Computed values

r²SCAN run on cubic TiNi₂ (space group Fd3̄m), +1.6% [001] uniaxial strain, lateral dimensions fixed finished: density of states N(E) averaged over approximately E_F ± 0.2 eV = 1.187 states/eV per atom, ΔE vs. the undeformed cell = 3.009 meV/atom, applied uniaxial stress (σ > 0 for tension) = 4.795 GPa
PET-OMat-S (machine-learned potential) run on hexagonal SrLiBi (space group P6̄m2) finished: compression modulus = 27 GPa
r²SCAN run on trigonal Ga₂AsSb (space group P3m1) finished: lattice parameter along the a axis = 4.165 Å, cell parameter along the c axis = 13.73 Å, mass density = 5.409 g/cm³, nearest-neighbor distance averaged over all atoms = 2.523 Å, shortest Sb–neighbor distance in the first coordination shell = 2.594 Å, longest Sb–X distance (X = first-shell neighbor) = 2.666 Å
TM run on monoclinic SiSn (space group Cm), under an applied pressure of 3 GPa finished: calculated band gap = 0.00 eV
r²SCAN run on tetragonal HfNbAg (space group P4/nmm) finished: lattice parameter along the a axis = 3.410 Å, cell parameter along the c axis = 9.729 Å, mass density = 11.13 g/cm³, nearest-neighbor distance averaged over all atoms = 2.867 Å
r²SCAN run on tetragonal Lu₄Cu₄O₄SSe₃ (space group P4mm) finished: V/N = 15.5 Å³ per atom
HSE06+D3(BJ) run on triclinic AuPSeS (space group P1) finished: calculated band gap = 1.01 eV
sX-LDA run on cubic perovskite BaFeO₃, under an applied pressure of 1.5 GPa finished: highest spin magnetic moment among all atomic sites = 4.433 Bohr magnetons
r²SCAN run on GaAl2P2As (space group P3m1), at 1.5 GPa finished: lattice parameter along the a axis = 3.892 Å, cell parameter along the c axis = 9.526 Å, mass density = 3.463 g/cm³, nearest-neighbor distance averaged over all atoms = 2.367 Å, shortest P–neighbor distance in the first coordination shell = 2.354 Å, longest P–X distance (X = first-shell neighbor) = 2.372 Å
WC run on Rb3RhH6 (space group Fm-3m), -2.4% uniaxial strain along [110] finished: ΔE vs. the undeformed cell = 1.025 meV/atom, applied uniaxial stress (σ > 0 for tension) = -0.882 GPa
SevenNet-l3i5 (machine-learned potential) run on MnCo2Sn (space group Fm-3m), +3% uniaxial strain along [110] finished: ΔE vs. the undeformed cell = 2.932 meV/atom, applied uniaxial stress (σ > 0 for tension) = 2.586 GPa
PBEsol run on rhombohedral magnesium orthovanadate (space group R3̄m) finished: V/N = 11.0 Å³ per atom
PBEsol run on tetragonal Ba₁₀MgCd (space group I4/mmm) finished: V/N = 51.3 Å³ per atom
PBEsol run on tetragonal Ag₂CdSiSe₄ (space group I4̄2m), +0.5% uniaxial strain parallel to [001] finished: V/N = 25.0 Å³ per atom
HSE06 run on tetragonal HgZnTe₂ (space group P4̄m2), +3% isotropic strain within the (001) plane finished: calculated lowest direct band-gap energy E_dir = 0.882 eV
r2SCAN+SOC run on CaYPt2Cd (space group C2) finished: density of states N(E) averaged over approximately E_F ± 0.4 eV = 0.436 states/eV per atom
SevenNet-0 (machine-learned potential) run on tetragonal Rh₅Zn (space group P4/mmm) finished: V/N = 14.3 Å³ per atom
PET-MAD-S 1.6 (machine-learned potential) run on hexagonal Zr₂BTe (space group P6₃/mmc) finished: V/N = 19.3 Å³ per atom
PBEsol run on SnHg2Cd2S5 (space group Imm2) (remark: doubtful: the gap is so narrow that the bands may be inverted) finished: hole eff. mass (directional harmonic avg.) = 1.925 m_e
PBEsol run on monoclinic MgHgZn₂Te₃Se (space group Cm) finished: ΔE_f = -0.48 eV atom⁻¹
r²SCAN run on monoclinic Zr₈AgAuIn₂ (space group C2/m) finished: lattice parameter along the a axis = 8.697 Å, lattice parameter b = 8.716 Å, cell parameter along the c axis = 7.198 Å, mass density = 8.072 g/cm³, nearest-neighbor distance averaged over all atoms = 3.071 Å, conventional-cell β = 107.6 degrees
r2SCAN+D3(BJ)-ATM run on cubic indium tantalate (space group F4̄3m) finished: static relative permittivity = 3.6
PBEsol run on PdAg (space group Pm-3m) finished: compression modulus = 153 GPa
HSE06 run on BaLaTe2 (space group P4/mmm) finished: density of states N(E) averaged over approximately E_F ± 0.2 eV = 0.338 states/eV per atom, ⟨v_F⟩ = 7.569 10⁵ m/s